Calculated properties

Formula  Symmetry  Case  Method  Result
YScTaNbO₈  C2  -  DFT (PBE)  mean distance from Y to its 8 nearest neighbours 2.351 Å; mean distance from Sc to its 8 nearest neighbours 2.289 Å
SiSeS  Ima2  -  DFT-LDA  volume 24.6 Å³ per atom
WCoCuAl(110)  P4mm  7.9 Å thick  MACE-MPA-0 (machine-learned potential)  surface energy 2.11 J/m²
Hf₃S₄Se₂  C2/m  -  PBE+D3(BJ)  volume 22.5 Å³ per atom